| crystal | symmetry | case | method | non-dissociative CH4 adsorption energy with the r2SCAN functional [eV] |
|---|---|---|---|---|
| SrO | P63/mmc | (10-10) surface | DFT-r2SCAN | -0.19 |